Relaxed structures from a DFT study of acetylacetone (enol) adsorbed on Cu(100), with half a layer of Cl in fourfold hollows (c(2×2))

They can include metastable forms and reference structures, such as a clean host or a free molecule. Learned potentials proposed many of the starting structures, and made any amorphous part.

A slab (C5Cl8Cu64H8O2), relaxed in r2SCAN+rVV10 with the first 32 atoms held:
87
Lattice="10.07 0 0 0 10.07 0 0 0 28" pbc="T T F"
Cu 1.259 1.259 5
Cu 3.776 1.259 5
Cu 6.294 1.259 5
Cu 8.811 1.259 5
Cu 1.259 3.776 5
Cu 3.776 3.776 5
Cu 6.294 3.776 5
Cu 8.811 3.776 5
Cu 1.259 6.294 5
Cu 3.776 6.294 5
Cu 6.294 6.294 5
Cu 8.811 6.294 5
Cu 1.259 8.811 5
Cu 3.776 8.811 5
Cu 6.294 8.811 5
Cu 8.811 8.811 5
Cu 0 0 6.78
Cu 2.518 0 6.78
Cu 5.035 0 6.78
Cu 7.553 0 6.78
Cu 0 2.518 6.78
Cu 2.518 2.518 6.78
Cu 5.035 2.518 6.78
Cu 7.553 2.518 6.78
Cu 0 5.035 6.78
Cu 2.518 5.035 6.78
Cu 5.035 5.035 6.78
Cu 7.553 5.035 6.78
Cu 0 7.553 6.78
Cu 2.518 7.553 6.78
Cu 5.035 7.553 6.78
Cu 7.553 7.553 6.78
Cu 1.258 1.26 8.585
Cu 3.776 1.258 8.568
Cu 6.295 1.258 8.585
Cu 8.811 1.259 8.57
Cu 1.258 3.776 8.569
Cu 3.777 3.776 8.581
Cu 6.296 3.774 8.568
Cu 8.812 3.776 8.585
Cu 1.259 6.294 8.583
Cu 3.776 6.294 8.566
Cu 6.295 6.294 8.579
Cu 8.812 6.294 8.568
Cu 1.258 8.813 8.569
Cu 3.777 8.812 8.583
Cu 6.294 8.812 8.569
Cu 8.811 8.812 8.585
Cu 2.516 0.002 10.365
Cu 5.035 -0.001 10.367
Cu 7.552 0 10.37
Cu 10.069 0.001 10.37
Cu 0 2.518 10.37
Cu 2.517 2.518 10.365
Cu 5.037 2.515 10.364
Cu 7.553 2.517 10.371
Cu 0.001 5.035 10.367
Cu 2.518 5.036 10.364
Cu 5.036 5.034 10.358
Cu 7.555 5.033 10.363
Cu 2.518 7.553 10.363
Cu 5.035 7.552 10.363
Cu 7.553 7.553 10.364
Cu 10.069 7.554 10.366
Cl 1.26 1.263 12.028
Cl 6.29 1.255 12.024
Cl 3.78 3.778 12.004
Cl 8.816 3.779 12.023
Cl 1.258 6.303 12.017
Cl 6.293 6.288 11.996
Cl 3.764 8.812 12.016
Cl 8.807 8.811 12.027
H 6.15 8.385 14.15
H 1.821 3.935 14.28
H 2.974 7.208 14.877
H 1.247 5.464 14.985
C 3.729 6.447 15.008
C 5.531 8.239 15.039
H 4.687 8.926 15.001
C 1.952 4.645 15.101
C 3.358 5.125 15.129
C 5.108 6.801 15.109
O 4.259 4.186 15.301
H 5.16 4.699 15.313
O 5.995 5.924 15.265
H 6.157 8.468 15.902
H 1.737 4.104 16.026

A slab (C5Cl8Cu64H8O2), relaxed in r2SCAN+rVV10 with the first 32 atoms held:
87
Lattice="10.07 0 0 0 10.07 0 0 0 28" pbc="T T F"
Cu 1.259 1.259 5
Cu 3.776 1.259 5
Cu 6.294 1.259 5
Cu 8.811 1.259 5
Cu 1.259 3.776 5
Cu 3.776 3.776 5
Cu 6.294 3.776 5
Cu 8.811 3.776 5
Cu 1.259 6.294 5
Cu 3.776 6.294 5
Cu 6.294 6.294 5
Cu 8.811 6.294 5
Cu 1.259 8.811 5
Cu 3.776 8.811 5
Cu 6.294 8.811 5
Cu 8.811 8.811 5
Cu 0 0 6.78
Cu 2.518 0 6.78
Cu 5.035 0 6.78
Cu 7.553 0 6.78
Cu 0 2.518 6.78
Cu 2.518 2.518 6.78
Cu 5.035 2.518 6.78
Cu 7.553 2.518 6.78
Cu 0 5.035 6.78
Cu 2.518 5.035 6.78
Cu 5.035 5.035 6.78
Cu 7.553 5.035 6.78
Cu 0 7.553 6.78
Cu 2.518 7.553 6.78
Cu 5.035 7.553 6.78
Cu 7.553 7.553 6.78
Cu 1.258 1.258 8.584
Cu 3.775 1.257 8.567
Cu 6.294 1.258 8.581
Cu 8.812 1.259 8.569
Cu 1.257 3.777 8.568
Cu 3.776 3.776 8.579
Cu 6.296 3.777 8.567
Cu 8.812 3.776 8.585
Cu 1.259 6.295 8.584
Cu 3.776 6.295 8.568
Cu 6.294 6.295 8.584
Cu 8.812 6.295 8.569
Cu 1.259 8.811 8.57
Cu 3.776 8.811 8.585
Cu 6.294 8.811 8.569
Cu 8.812 8.812 8.585
Cu 0 0.001 10.369
Cu 2.517 -0.001 10.37
Cu 7.553 0 10.366
Cu 0 2.518 10.368
Cu 2.515 2.516 10.361
Cu 5.036 2.516 10.358
Cu 7.553 2.518 10.366
Cu 0.001 5.036 10.367
Cu 2.516 5.036 10.362
Cu 5.037 5.036 10.362
Cu 7.553 5.035 10.365
Cu 0.001 7.553 10.37
Cu 2.518 7.553 10.37
Cu 5.035 7.553 10.368
Cu 7.554 7.554 10.366
Cu 5.034 10.069 10.365
Cl 1.257 1.262 12.02
Cl 6.291 1.26 12.007
Cl 3.779 3.77 11.988
Cl 8.809 3.784 12.026
Cl 1.262 6.293 12.027
Cl 6.3 6.295 12.019
Cl 3.779 8.812 12.024
Cl 8.81 8.813 12.026
H 3.658 6.342 14.065
H 7.943 2.581 14.581
H 5.16 6.71 14.94
H 7.187 1.014 14.998
C 5.739 4.104 15.045
H 6.617 4.729 14.964
C 4.236 6.139 14.971
C 4.489 4.68 15.074
O 4.858 1.943 15.223
C 7.235 2.074 15.237
C 5.867 2.685 15.155
H 3.76 2.974 15.22
O 3.407 3.942 15.188
H 3.626 6.468 15.815
H 7.606 2.183 16.261

A slab (C5Cl8Cu64H8O2), relaxed in r2SCAN+rVV10 with the first 32 atoms held:
87
Lattice="10.07 0 0 0 10.07 0 0 0 28" pbc="T T F"
Cu 1.259 1.259 5
Cu 3.776 1.259 5
Cu 6.294 1.259 5
Cu 8.811 1.259 5
Cu 1.259 3.776 5
Cu 3.776 3.776 5
Cu 6.294 3.776 5
Cu 8.811 3.776 5
Cu 1.259 6.294 5
Cu 3.776 6.294 5
Cu 6.294 6.294 5
Cu 8.811 6.294 5
Cu 1.259 8.811 5
Cu 3.776 8.811 5
Cu 6.294 8.811 5
Cu 8.811 8.811 5
Cu 0 0 6.78
Cu 2.518 0 6.78
Cu 5.035 0 6.78
Cu 7.553 0 6.78
Cu 0 2.518 6.78
Cu 2.518 2.518 6.78
Cu 5.035 2.518 6.78
Cu 7.553 2.518 6.78
Cu 0 5.035 6.78
Cu 2.518 5.035 6.78
Cu 5.035 5.035 6.78
Cu 7.553 5.035 6.78
Cu 0 7.553 6.78
Cu 2.518 7.553 6.78
Cu 5.035 7.553 6.78
Cu 7.553 7.553 6.78
Cu 1.259 1.258 8.584
Cu 3.777 1.258 8.569
Cu 6.294 1.258 8.584
Cu 8.812 1.257 8.568
Cu 1.26 3.776 8.566
Cu 3.777 3.777 8.584
Cu 6.292 3.776 8.568
Cu 8.811 3.777 8.579
Cu 1.259 6.295 8.58
Cu 3.777 6.294 8.569
Cu 6.293 6.295 8.584
Cu 8.81 6.296 8.568
Cu 1.259 8.812 8.568
Cu 3.777 8.811 8.585
Cu 6.294 8.811 8.57
Cu 8.81 8.812 8.585
Cu 0 0 10.368
Cu 7.553 0 10.37
Cu 0.001 2.517 10.363
Cu 2.517 2.517 10.364
Cu 5.036 2.516 10.366
Cu 7.551 2.516 10.362
Cu -0.001 5.036 10.358
Cu 2.517 5.034 10.364
Cu 5.034 5.035 10.367
Cu 7.549 5.037 10.362
Cu 2.518 7.553 10.365
Cu 5.035 7.551 10.37
Cu 7.551 7.553 10.371
Cu 10.068 7.555 10.364
Cu 2.519 10.068 10.367
Cu 5.035 10.069 10.37
Cl 1.266 1.258 12.024
Cl 6.295 1.259 12.026
Cl 3.772 3.766 12.019
Cl 8.81 3.777 11.992
Cl 1.253 6.291 12.002
Cl 6.289 6.288 12.022
Cl 3.774 8.806 12.027
Cl 8.813 8.813 12.023
H 3.296 6.097 14.287
H 9.754 1.627 14.461
H 8.135 2.334 14.749
H 1.742 3.01 14.899
C 1.09 3.861 15.033
H 3.676 4.521 15.017
C 9.168 2.297 15.09
C 9.745 3.682 15.126
C 3.079 5.424 15.121
C 1.625 5.123 15.156
O 8.973 4.66 15.272
H 9.965 5.784 15.332
O 0.852 6.172 15.325
H 3.365 5.949 16.036
H 9.176 1.888 16.105

A slab (C5Cl8Cu64H8O2), relaxed in r2SCAN+rVV10 with the first 32 atoms held:
87
Lattice="10.07 0 0 0 10.07 0 0 0 28" pbc="T T F"
Cu 1.259 1.259 5
Cu 3.776 1.259 5
Cu 6.294 1.259 5
Cu 8.811 1.259 5
Cu 1.259 3.776 5
Cu 3.776 3.776 5
Cu 6.294 3.776 5
Cu 8.811 3.776 5
Cu 1.259 6.294 5
Cu 3.776 6.294 5
Cu 6.294 6.294 5
Cu 8.811 6.294 5
Cu 1.259 8.811 5
Cu 3.776 8.811 5
Cu 6.294 8.811 5
Cu 8.811 8.811 5
Cu 0 0 6.78
Cu 2.518 0 6.78
Cu 5.035 0 6.78
Cu 7.553 0 6.78
Cu 0 2.518 6.78
Cu 2.518 2.518 6.78
Cu 5.035 2.518 6.78
Cu 7.553 2.518 6.78
Cu 0 5.035 6.78
Cu 2.518 5.035 6.78
Cu 5.035 5.035 6.78
Cu 7.553 5.035 6.78
Cu 0 7.553 6.78
Cu 2.518 7.553 6.78
Cu 5.035 7.553 6.78
Cu 7.553 7.553 6.78
Cu 1.26 1.259 8.584
Cu 3.777 1.26 8.571
Cu 6.293 1.26 8.585
Cu 8.812 1.258 8.568
Cu 1.261 3.775 8.568
Cu 3.777 3.776 8.585
Cu 6.293 3.777 8.569
Cu 8.812 3.776 8.58
Cu 1.26 6.294 8.58
Cu 3.778 6.294 8.568
Cu 6.294 6.294 8.583
Cu 8.811 6.295 8.566
Cu 1.259 8.813 8.569
Cu 3.776 8.813 8.585
Cu 6.294 8.813 8.569
Cu 8.812 8.812 8.585
Cu 0.001 0 10.368
Cu 2.518 0.001 10.369
Cu 5.035 0.002 10.37
Cu 7.552 0.002 10.367
Cu 0.003 2.515 10.363
Cu 2.52 2.518 10.371
Cu 5.036 2.519 10.371
Cu 7.553 2.517 10.364
Cu 0.002 5.035 10.358
Cu 2.521 5.034 10.364
Cu 5.037 5.036 10.368
Cu 7.554 5.036 10.363
Cu 0 7.554 10.364
Cu 2.519 7.554 10.363
Cu 5.035 7.555 10.366
Cu 7.553 7.554 10.364
Cl 1.258 1.258 12.022
Cl 6.298 1.264 12.027
Cl 3.783 3.782 12.024
Cl 8.818 3.779 11.997
Cl 1.26 6.293 11.997
Cl 6.299 6.305 12.019
Cl 3.776 8.811 12.026
Cl 8.805 8.812 12.024
H 6.654 3.847 14.197
H 0.208 8.297 14.494
H 8.192 6.911 14.901
H 1.812 7.589 14.855
H 6.257 5.396 14.971
C 8.844 6.058 15.028
C 6.855 4.492 15.057
C 8.307 4.795 15.124
C 0.188 6.235 15.14
C 0.763 7.622 15.146
O 9.079 3.743 15.287
H 10.035 4.129 15.308
O 0.958 5.255 15.271
H 6.556 3.936 15.948
H 0.701 8.022 16.162

A slab (C5Cl8Cu64H8O2), relaxed in rev-vdW-DF2 with the first 32 atoms held:
87
Lattice="10.204 0 0 0 10.204 0 0 0 28.3724" pbc="T T F"
Cu 1.276 1.276 5.066
Cu 3.826 1.276 5.066
Cu 6.378 1.276 5.066
Cu 8.928 1.276 5.066
Cu 1.276 3.826 5.066
Cu 3.826 3.826 5.066
Cu 6.378 3.826 5.066
Cu 8.928 3.826 5.066
Cu 1.276 6.378 5.066
Cu 3.826 6.378 5.066
Cu 6.378 6.378 5.066
Cu 8.928 6.378 5.066
Cu 1.276 8.928 5.066
Cu 3.826 8.928 5.066
Cu 6.378 8.928 5.066
Cu 8.928 8.928 5.066
Cu 0 0 6.87
Cu 2.551 0 6.87
Cu 5.102 0 6.87
Cu 7.653 0 6.87
Cu 0 2.551 6.87
Cu 2.551 2.551 6.87
Cu 5.102 2.551 6.87
Cu 7.653 2.551 6.87
Cu 0 5.102 6.87
Cu 2.551 5.102 6.87
Cu 5.102 5.102 6.87
Cu 7.653 5.102 6.87
Cu 0 7.653 6.87
Cu 2.551 7.653 6.87
Cu 5.102 7.653 6.87
Cu 7.653 7.653 6.87
Cu 1.275 1.277 8.694
Cu 3.827 1.276 8.679
Cu 6.378 1.276 8.694
Cu 8.928 1.276 8.681
Cu 1.275 3.827 8.68
Cu 3.827 3.826 8.693
Cu 6.378 3.825 8.679
Cu 8.929 3.826 8.694
Cu 1.276 6.377 8.693
Cu 3.826 6.378 8.677
Cu 6.378 6.378 8.688
Cu 8.93 6.378 8.678
Cu 1.275 8.93 8.679
Cu 3.827 8.929 8.693
Cu 6.378 8.93 8.679
Cu 8.928 8.93 8.694
Cu -0.001 0.002 10.495
Cu 2.549 0.003 10.491
Cu 5.103 0.001 10.494
Cu 7.652 0.001 10.497
Cu 0 2.553 10.497
Cu 2.551 2.553 10.494
Cu 5.103 2.551 10.494
Cu 7.654 2.552 10.497
Cu 0.001 5.103 10.494
Cu 2.551 5.103 10.494
Cu 5.101 5.102 10.487
Cu 7.655 5.101 10.49
Cu 2.551 7.653 10.491
Cu 5.101 7.654 10.49
Cu 7.654 7.655 10.491
Cu 10.203 7.655 10.492
Cl 6.373 6.375 12.134
Cl 1.276 1.28 12.168
Cl 6.376 1.278 12.166
Cl 3.829 3.829 12.157
Cl 8.931 3.832 12.163
Cl 1.274 6.389 12.161
Cl 3.817 8.937 12.156
Cl 8.93 8.931 12.167
H 6.719 8.866 14.278
H 2.299 4.391 14.653
H 5.17 9.453 14.965
H 3.454 7.736 15.114
C 6.02 8.778 15.125
C 4.222 6.975 15.238
H 1.734 5.982 15.254
C 5.604 7.339 15.274
C 2.446 5.166 15.421
C 3.856 5.648 15.392
O 6.506 6.465 15.432
O 4.772 4.71 15.545
H 5.684 5.234 15.53
H 6.57 9.09 16.025
H 2.238 4.696 16.395

A slab (C5Cl8Cu64H8O2), relaxed in vdW-DF2 with the first 32 atoms held:
87
Lattice="10.6168 0 0 0 10.6168 0 0 0 29.5204" pbc="T T F"
Cu 1.327 1.327 5.272
Cu 3.981 1.327 5.272
Cu 6.636 1.327 5.272
Cu 9.289 1.327 5.272
Cu 1.327 3.981 5.272
Cu 3.981 3.981 5.272
Cu 6.636 3.981 5.272
Cu 9.289 3.981 5.272
Cu 1.327 6.636 5.272
Cu 3.981 6.636 5.272
Cu 6.636 6.636 5.272
Cu 9.289 6.636 5.272
Cu 1.327 9.289 5.272
Cu 3.981 9.289 5.272
Cu 6.636 9.289 5.272
Cu 9.289 9.289 5.272
Cu 0 0 7.148
Cu 2.655 0 7.148
Cu 5.308 0 7.148
Cu 7.963 0 7.148
Cu 0 2.655 7.148
Cu 2.655 2.655 7.148
Cu 5.308 2.655 7.148
Cu 7.963 2.655 7.148
Cu 0 5.308 7.148
Cu 2.655 5.308 7.148
Cu 5.308 5.308 7.148
Cu 7.963 5.308 7.148
Cu 0 7.963 7.148
Cu 2.655 7.963 7.148
Cu 5.308 7.963 7.148
Cu 7.963 7.963 7.148
Cu 1.328 1.326 9.047
Cu 3.979 1.33 9.04
Cu 6.636 1.322 9.042
Cu 9.292 1.33 9.042
Cu 1.327 3.982 9.041
Cu 3.984 3.979 9.043
Cu 6.636 3.985 9.038
Cu 9.289 3.977 9.042
Cu 1.325 6.63 9.043
Cu 3.98 6.638 9.038
Cu 6.639 6.635 9.035
Cu 9.291 6.64 9.04
Cu 1.326 9.295 9.043
Cu 3.977 9.285 9.043
Cu 6.637 9.294 9.039
Cu 9.294 9.288 9.044
Cu 0.004 0.002 10.913
Cu 2.648 0.003 10.91
Cu 5.32 0.008 10.9
Cu 7.951 0.011 10.907
Cu 2.659 2.656 10.909
Cu 5.301 2.659 10.901
Cu 7.976 2.663 10.901
Cu 10.607 2.663 10.911
Cu 0.013 5.318 10.903
Cu 2.643 5.317 10.904
Cu 5.31 5.309 10.899
Cu 7.961 5.311 10.9
Cu 2.665 7.968 10.902
Cu 5.295 7.974 10.897
Cu 7.97 7.97 10.903
Cu 10.607 7.968 10.908
Cl 6.595 6.683 12.605
Cl 1.291 1.39 12.658
Cl 6.655 1.506 12.66
Cl 3.922 4.056 12.652
Cl 9.335 4.124 12.656
Cl 1.348 6.811 12.666
Cl 4.024 9.443 12.667
Cl 9.229 9.376 12.654
H 6.296 10.322 15.022
H 3.108 5.506 15.06
H 7.962 9.916 15.523
O 7.476 7.443 15.749
O 5.639 5.597 15.828
H 6.553 6.018 15.798
C 4.756 6.614 15.847
C 5.159 7.929 15.818
C 6.557 8.304 15.77
H 4.405 8.704 15.832
C 6.906 9.784 15.753
C 3.325 6.167 15.903
H 2.643 7.014 15.879
H 6.696 10.224 16.734
H 3.152 5.59 16.817
